DFT results

splitting of chemisorbed Ir(C2H4) into a iridium adatom and adsorbed C2H4 on Ir(211)
functional: harmonic transition-state theory on r²SCAN+rVV10//rev-vdW-DF2
remark: the same calculation in rev-vdW-DF2 missed its lab check on barriers
log10(k1/s⁻¹), forward step, T = 200 °C: 5.3
log10(k1/s⁻¹), forward step, T = 300 °C: 6.5
log10(k1/s⁻¹), forward step, T = 400 °C: 7.3
log10 of the reverse reaction rate per site in s⁻¹ at unit coverages and 300 °C: 7.3

splitting of chemisorbed SiClI3 into adsorbed SiClI2 and an iodine adatom on Si-terminated NbSi2(10-12)
functional: harmonic transition-state theory on r²SCAN+rVV10//rev-vdW-DF2
remark: the same calculation in rev-vdW-DF2 missed its lab check on barriers; the surface itself rearranges
log10(k1/s⁻¹), forward step, T = 200 °C: 12.5
log10(k1/s⁻¹), forward step, T = 300 °C: 12.5
log10(k1/s⁻¹), forward step, T = 400 °C: 12.5
log10 of the reverse reaction rate per site in s⁻¹ at unit coverages and 300 °C: -2.2
log10 of the reaction probability per incident gas molecule at 300 °C: 0.0

W(110)-mediated dissociation WO(N(CH3)2)_ad → W(N(CH3)2)_ad + O_ad
functional: harmonic transition-state theory on rev-vdW-DF2
remark: this method missed its lab check on barriers
log10(k1/s⁻¹), forward step, T = 200 °C: 0.7
log10(k1/s⁻¹), forward step, T = 300 °C: 2.9
log10(k1/s⁻¹), forward step, T = 400 °C: 4.4
log10 of the reverse reaction rate per site in s⁻¹ at unit coverages and 300 °C: 5.8

splitting of chemisorbed Al(C2H5)I into adsorbed Al(C2H5) and an iodine adatom on Al-terminated Al3Ti(110)
functional: harmonic transition-state theory on RPBE//rev-vdW-DF2
log10(k1/s⁻¹), forward step, T = 200 °C: 11.9
log10(k1/s⁻¹), forward step, T = 300 °C: 12.0
log10(k1/s⁻¹), forward step, T = 400 °C: 12.0
log10 of the reverse reaction rate per site in s⁻¹ at unit coverages and 300 °C: 11.9

reaction MoCpN* → MoN* + (Cp)* on Mo(110)
functional: harmonic transition-state theory on optB88-vdW//rev-vdW-DF2
remark: the same calculation in rev-vdW-DF2 missed its lab check on barriers
log10(k1/s⁻¹), forward step, T = 200 °C: 3.5
log10(k1/s⁻¹), forward step, T = 300 °C: 5.1
log10(k1/s⁻¹), forward step, T = 400 °C: 6.3
log10 of the reverse reaction rate per site in s⁻¹ at unit coverages and 300 °C: 7.9

loss of one CH3N(CH3)CH2CHN(CH3)CH3 ligand from Ni(CH3N(CH3)CH2CHN(CH3)CH3)Cl2* to form NiCl2* and CH3N(CH3)CH2CHN(CH3)CH3* on silicon-terminated NiSi2(111)
functional: harmonic transition-state theory on optB88-vdW//rev-vdW-DF2
remark: the same calculation in rev-vdW-DF2 missed its lab check on barriers; the path may rise further; only an estimate, as no saddle converged
log10(k1/s⁻¹), forward step, T = 200 °C: 12.2
log10(k1/s⁻¹), forward step, T = 300 °C: 12.2
log10(k1/s⁻¹), forward step, T = 400 °C: 12.2
log10 of the reverse reaction rate per site in s⁻¹ at unit coverages and 300 °C: -1.8

the reaction Ru(cyclo[C(CHCH3)CHCHCHCHCH])* → Ru* + cyclo[C(CHCH3)CHCHCHCHCH]* on Ru(10-11)
functional: harmonic transition-state theory on optB88-vdW//rev-vdW-DF2
remark: the same calculation in rev-vdW-DF2 missed its lab check on barriers; close to its periodic image, so may depend on the cell's size
log10(k1/s⁻¹), forward step, T = 200 °C: 1.1
log10(k1/s⁻¹), forward step, T = 300 °C: 3.1
log10(k1/s⁻¹), forward step, T = 400 °C: 4.5
log10 of the reverse reaction rate per site in s⁻¹ at unit coverages and 300 °C: 1.0

dissociation of adsorbed Ta(NH2)(HF) to adsorbed Ta(NH2) and HF on N-terminated ε-TaN(10-11)
functional: harmonic transition-state theory on RPBE//rev-vdW-DF2
remark: freeing the products takes more than this barrier; a reactant or product has no intact minimum
log10(k1/s⁻¹), forward step, T = 200 °C: 11.4
log10(k1/s⁻¹), forward step, T = 300 °C: 11.7
log10(k1/s⁻¹), forward step, T = 400 °C: 11.9

splitting of adsorbed N2 into 2 adsorbed nitrogen atoms on the rhodium (111) surface carrying 7.9 NH species per square nanometer, 1.01 nm² cell
functional: harmonic transition-state theory on RPBE//rev-vdW-DF2
remark: the layer rearranges into a higher form than its reference, and a lower one may exist; the reactant is unbound in this method, so this means little
log10(k1/s⁻¹), forward step, T = 200 °C: -28.5
log10(k1/s⁻¹), forward step, T = 300 °C: -21.4
log10(k1/s⁻¹), forward step, T = 400 °C: -16.5

the reaction SiCl2F* → SiClF* + Cl* on Si-terminated PtSi(011) (axes b < a < c)
functional: harmonic transition-state theory on r²SCAN+rVV10//rev-vdW-DF2
remark: the same calculation in rev-vdW-DF2 missed its lab check on barriers
log10(k1/s⁻¹), forward step, T = 200 °C: 8.1
log10(k1/s⁻¹), forward step, T = 300 °C: 8.9
log10(k1/s⁻¹), forward step, T = 400 °C: 9.5
log10 of the reverse reaction rate per site in s⁻¹ at unit coverages and 300 °C: 6.1

CH2N* → HCN* + H* on Co(0001)
functional: harmonic transition-state theory on r²SCAN+rVV10//rev-vdW-DF2
remark: the same calculation in rev-vdW-DF2 missed its lab check on barriers
log10(k1/s⁻¹), forward step, T = 200 °C: 5.3
log10(k1/s⁻¹), forward step, T = 300 °C: 6.7
log10(k1/s⁻¹), forward step, T = 400 °C: 7.7
log10 of the reverse reaction rate per site in s⁻¹ at unit coverages and 300 °C: 2.3

splitting of Al(C2H5)I2* into AlI2* and C2H5* on Al-terminated γ-TiAl(110)
functional: harmonic transition-state theory on optB88-vdW//rev-vdW-DF2
remark: the same calculation in rev-vdW-DF2 missed its lab check on barriers; the saddle has no imaginary mode on a rigid slab
log10(k1/s⁻¹), forward step, T = 200 °C: 9.3
log10(k1/s⁻¹), forward step, T = 300 °C: 9.8
log10(k1/s⁻¹), forward step, T = 400 °C: 10.1
log10 of the reverse reaction rate per site in s⁻¹ at unit coverages and 300 °C: 10.8
log10 of the reaction probability per incident gas molecule at 300 °C: 0.0